We ran HSE06 on the (001) surface of tetragonal LaPb in I4_1/amd (5.5 Å slab) and found that its computed band gap is 0.00 eV.

We ran r2SCAN on the (110) surface of cubic MgZrPtAg in F-43m (9.3 Å slab) and found that its computed band gap is 0.00 eV.